Calculated properties

* Ta2VRu5 (Pbam), (100) surface, 8.0 Å film: DFT-r2SCAN vacuum work function 4.15 eV
* Ru4Nb4CN3 (I4mm): DFT-PBEsol bulk modulus B_0 307 GPa
* KNaZnSe2, (001) film, about 8 Å thick (on the ordered crystal's own axes), with O for the outermost Se: HISS E_vac − E_VBM 4.73 eV
* MgPt6Al (P4/mmm), neutral Al vacancy, 32-atom cell: DFT-r2SCAN average outward relaxation of the first-neighbor shell around the defect -0.011 Å, maximum host-atom displacement Δr_max 0.018 Å
* NbMo3Co4Si4 (Pm): DFT-HSE06 average volume per atom 12.4 Å³/atom
* ordered AlAs0.25Sb0.75 (I-42m): DFT-r2SCAN elastic modulus C33 92.54 GPa, elastic modulus C44 44.68 GPa, Hill-averaged Poisson ratio 0.256, calculated Vickers hardness (empirical relation) 5.294 GPa, polycrystalline longitudinal sound velocity 5.107 km s⁻¹, isotropic aggregate V_S 2.924 km s⁻¹
* SrRh2B2 (strontium rhodium boride) (Fddd), (010) face, film 9.3 angstroms in thickness: DFT-HSE06 vacuum work function 3.79 eV
* Ga2Al10SiAs5Sb6 (Cm), close pair: DFT-PBEsol (remark: doubtful: the reference from which the result counts may be unsound) pair interaction energy (negative = attractive) -0.006 eV
* CdSiSb2, (110) film, thickness ≈ 9 Å, indices referred to the ordered cell, As substituted for the outermost Sb: HISS E_vac − E_VBM 5.41 eV
* alpha-Ga2O3 (R-3c), Se substituting for O, 1 in 24: DFT-HSE06 cell length a 5.054 Å, c 13.70 Å, average of the 4 shortest interatomic distances from the doping site 2.291 Å, volumetric strain based on volume per atom 4.957 %
* Ba2RuFeO6 (barium ruthenium iron oxide) (Fm-3m), N_O, sublattice concentration 1/24: DFT-PBEsol (remark: not the ground state; doubtful) electronic DOS in a window of about ±0.4 eV centered on the Fermi energy 0.462 states/eV per atom, spin polarisation of the electronic states near the Fermi level 41.93 %, largest atomic spin magnetic moment 3.560 μ_B
* SnTiS3Se (Pm), sheet, 2 ML: mTASK (remark: doubtful) EA 5.27 eV